Computed values

formula  space group  case  method  V/N [Å³/atom]
BiScH6  Fm-3m  -  PBEsol  16.6
NbCrN2  Pmm2  +1.2% uniaxial strain along [001]  PBE  9.7